According to r²SCAN, triclinic Cu3Ag in P-1 has an ε″ (interband, 0.5 eV) of 20, an ε″ (interband, 0.75 eV) of 5.0, an ε″ (interband, 1 eV) of 2.0, an ε″ (interband, 1.25 eV) of 1.0, an ε″ (interband, 1.5 eV) of 0.62 and an ε″ (interband, 2 eV) of 5.7.
According to r²SCAN, tetragonal SrRu2Ga2B in P4/mmm has an ε″ (interband, 0.5 eV) of 13, an ε″ (interband, 0.75 eV) of 20, an ε″ (interband, 1 eV) of 26, an ε″ (interband, 1.25 eV) of 15, an ε″ (interband, 1.5 eV) of 9.8 and an ε″ (interband, 2 eV) of 12.
According to r²SCAN, tetragonal TaNbNiRh in P4mm has an ε″ (interband, 0.5 eV) of 80, an ε″ (interband, 0.75 eV) of 60, an ε″ (interband, 1 eV) of 51, an ε″ (interband, 1.25 eV) of 32, an ε″ (interband, 1.5 eV) of 37 and an ε″ (interband, 2 eV) of 26.
At the r2SCAN+rVV10 level, tetragonal In2BiAs in I-42d shows an ε″ (interband, 0.5 eV) of 4.4, an ε″ (interband, 0.75 eV) of 4.5, an ε″ (interband, 1 eV) of 5.2, an ε″ (interband, 1.25 eV) of 7.6, an ε″ (interband, 1.5 eV) of 17 and an ε″ (interband, 2 eV) of 14.
According to r²SCAN, orthorhombic TiTaNbMo in Imm2 has an ε″ (interband, 0.5 eV) of 99, an ε″ (interband, 0.75 eV) of 59, an ε″ (interband, 1 eV) of 44, an ε″ (interband, 1.25 eV) of 34, an ε″ (interband, 1.5 eV) of 31 and an ε″ (interband, 2 eV) of 20.
At the r²SCAN level, monoclinic Ag2Au3Zn2 in C2/m shows an ε″ (interband, 3 eV) of 6.2 and an ε″ (interband, 5 eV) of 4.0.
At the r²SCAN level, Ba3Au8 in Immm shows an ε″ (interband, 3 eV) of 6.7 and an ε″ (interband, 5 eV) of 6.0.
According to r2SCAN+rVV10, hexagonal Ca2SnBi2 in P63/mmc has an ε″ (interband, 3 eV) of 15 and an ε″ (interband, 5 eV) of 5.7.
At the r²SCAN level, Ag2AuZn8 in C2/m shows an ε″ (interband, 3 eV) of 9.8 and an ε″ (interband, 5 eV) of 2.9.
At the r²SCAN level, Ti3NiRh2Ga3 in P-62m shows an ε″ (interband, 3 eV) of 22 and an ε″ (interband, 5 eV) of 10.
According to r²SCAN, trigonal La2Rh3PdSn2 in P3m1 has an ε″ (interband, 3 eV) of 9.8 and an ε″ (interband, 5 eV) of 8.2.
At the r²SCAN level, Pd3Pt2 in I4/mmm shows an ε″ (interband, 3 eV) of 11 and an ε″ (interband, 5 eV) of 4.3.
According to r²SCAN, cubic CaZn2 in Fd-3m has an ε″ (interband, 0.5 eV) of 62, an ε″ (interband, 0.75 eV) of 31, an ε″ (interband, 1 eV) of 26, an ε″ (interband, 1.25 eV) of 37, an ε″ (interband, 1.5 eV) of 28 and an ε″ (interband, 2 eV) of 7.1.
According to r²SCAN, trigonal Pt2Zn2Ga in P-3m1 has an ε″ (interband, 3 eV) of 8.9 and an ε″ (interband, 5 eV) of 6.5.
According to r²SCAN, orthorhombic CuAgIn in Pnma has an ε″ (interband, 0.5 eV) of 52, an ε″ (interband, 0.75 eV) of 42, an ε″ (interband, 1 eV) of 35, an ε″ (interband, 1.25 eV) of 30, an ε″ (interband, 1.5 eV) of 30 and an ε″ (interband, 2 eV) of 22.
According to r²SCAN, rhombohedral Ca3Au4Bi in R-3m has an ε″ (interband, 3 eV) of 9.1 and an ε″ (interband, 5 eV) of 5.4.